First-principles data

Formula	Symmetry	System	Method	Remark	Nearest-neighbor Mo-Ge distance (charge state -2) [angstrom]	Mo dopant offset from the lattice site at q = -2 [angstrom]
α-GeSe	Pnma	Mo on Ge's site	DFT-HSE06	this charge state isn't settled	2.45	0.92